Calculated properties

formula & system & theory & remark & result \\
\hline
aqueous cleavage of the Si-H bond of Si(NH2)3-H (a cluster model of hydrogen-rich nitride or polysilazane) by OH⁻ & microsolvated by 3 extra waters, 1 mol/L etchant, associative route & DLPNO-CCSD(T)/CBS//B3LYP-D4 plus ωB97M-V/SMD solvation & this method missed its lab check & overall free-energy barrier ΔG‡ (25 °C, largest climb from the reactants or any earlier minimum) 67.9 kJ/mol; log₁₀(k$_{TST}$/s⁻¹) per bond (25 °C, [etchant] = 1 M) 0.9 \\
cleavage of the Ge–S bond by HF in water for the GeH$_2$(OH)-SGeH$_3$ cluster model of GeS$_2$ & 3 additional explicit H₂O, etchant at 1 mol L⁻¹, alternative pathway (associative) rather than the lowest found & r2SCAN-D4/SMD//B3LYP-D4 & this method missed its lab check & overall free-energy barrier ΔG‡ (25 °C, largest climb from the reactants or any earlier minimum) 62.8 kJ/mol \\